{"compound": "orthorhombic rubidium sodium aluminum arsenide (Rb₂NaAlAs₂)", "space_group": "Ibam", "method": "DFT-PBE", "E_form [eV/atom]": -0.56}
{"compound": "orthorhombic chromium thorium sulfide (CrThS₃)", "space_group": "Pnma", "method": "DFT-r2SCAN", "E_form [eV/atom]": -1.75}
{"compound": "tetragonal scandium ruthenium telluride (Sc₂RuTe₂)", "space_group": "I4̄2d", "method": "DFT-r2SCAN", "E_form [eV/atom]": -0.99}
{"compound": "2H-WTe₂", "space_group": "P6₃/mmc", "method": "r2SCAN+D4", "E_form [eV/atom]": -0.07, "experiment": "WTe2 (Pmn21): formation enthalpy = -38 kJ/mol (single crystal, 298.15 K, fluorine combustion calorimetry)"}
{"compound": "orthorhombic cesium nickel arsenide (Cs₂NiAs₂)", "space_group": "Immm", "method": "DFT-r2SCAN", "E_form [eV/atom]": -0.48}
{"compound": "Na3Al2Sn2Sb", "space_group": "Cmcm", "method": "r2SCAN+rVV10", "E_form [eV/atom]": -0.28}
{"compound": "cubic lutetium rhodium oxide (Lu₂Rh₂O₇)", "space_group": "Fd3̄m", "method": "DFT-r2SCAN", "E_form [eV/atom]": -2.29}
{"compound": "monoclinic Ta₂Pr₂O₇Cl₂", "space_group": "C2/m", "method": "DFT-r2SCAN", "E_form [eV/atom]": -3.28}
{"compound": "TiTaOs2", "space_group": "P4/mmm", "method": "DFT-PBE", "E_form [eV/atom]": -0.48}
{"compound": "hexagonal ErPdPb intermetallic", "space_group": "P6̄2m", "method": "DFT-PBE", "E_form [eV/atom]": -0.70}
{"compound": "orthorhombic PaOs intermetallic", "space_group": "Cmcm", "method": "DFT-r2SCAN", "E_form [eV/atom]": -0.49}
{"compound": "ScFe2Co2B4", "space_group": "P42mc", "method": "DFT-PBE", "E_form [eV/atom]": -0.49}